Calculated properties

[optB88-vdW] AuInClBr [Amm2], same cell size and shape as AgInClBr (remark: doubtful): DOS within ~0.2 eV of EF = 0.258 states/eV per atom
[revPBE] TaSiC2 [P3m1], -1.5% biaxial strain in the (0001) plane: DOS within ~0.2 eV of EF = 0.237 states/eV per atom
[PBEsol] Na2GaBC2 [P-6m2]: DOS within ~0.2 eV of EF = 0.144 states/eV per atom
[PBEsol] W7Nb [P-4m2], +0.8% uniaxial strain along [100] (remark: doubtful): DOS within ~0.2 eV of EF = 0.445 states/eV per atom
[PBE+D3(BJ)] MoSi2-type Au2Al [I4/mmm]: DOS within ~0.2 eV of EF = 0.232 states/eV per atom, ⟨vF⟩ = 11.72 10⁵ m/s
[r2SCAN] TiSi [Cmmm], -1.6% uniaxial strain along [001]: DOS within ~0.2 eV of EF = 0.552 states/eV per atom
[LDA] CoPdCuIn [F-43m] (remark: doubtful): DOS within ~0.2 eV of EF = 1.075 states/eV per atom, spin polarization around the Fermi energy = -51.05 %, largest local spin magnetic moment μ_spin = 0.652 μB
[WC] ordered Sr0.5Ca0.5RuO3 [Imm2]: DOS within ~0.2 eV of EF = 0.519 states/eV per atom, spin polarization around the Fermi energy = -28.81 %, largest local spin magnetic moment μ_spin = 1.215 μB
[LDA] ordered Hf0.5Zr0.25Ti0.25Si [Pm], (001) plane strained biaxially by +4.5%: DOS within ~0.2 eV of EF = 0.310 states/eV per atom
[LDA] ordered Ta0.6Nb0.4C [C2/m], +2% [010] uniaxial strain, lateral dimensions fixed: DOS within ~0.2 eV of EF = 0.331 states/eV per atom, energy relative to the unstrained structure = 8.379 meV per atom, uniaxial tensile stress (negative in compression) = 12.10 GPa
[PBE] ScBi2TiO6 [R3]: DOS within ~0.2 eV of EF = 0.237 states/eV per atom
[WC] InAuSe [P4/mmm] (remark: doubtful): DOS within ~0.2 eV of EF = 0.518 states/eV per atom, ⟨vF⟩ = 6.416 10⁵ m/s
[PBE] ordered W0.5Mo0.5Sb [P-6m2], (10-10) plane strained biaxially by +0.8%: DOS within ~0.2 eV of EF = 0.527 states/eV per atom, ⟨vF⟩ = 4.946 10⁵ m/s, energy relative to the unstrained structure = 1.907 meV per atom, average in-plane stress (tensile positive) = 1.946 GPa
[LDA] Heusler MnPd2Ge [Fm-3m], +3% biaxial strain in the (001) plane: DOS within ~0.2 eV of EF = 0.621 states/eV per atom, ⟨vF⟩ = 4.504 10⁵ m/s, spin polarization around the Fermi energy = -19.63 %, largest local spin magnetic moment μ_spin = 3.632 μB
[r2SCAN+SOC] ThRh2 [P6_3/mmc], under an applied pressure of 1.5 GPa: DOS within ~0.2 eV of EF = 0.246 states/eV per atom
[PBEsol] Al2Cu [C2/m], (001) plane strained biaxially by +1%: DOS within ~0.2 eV of EF = 0.276 states/eV per atom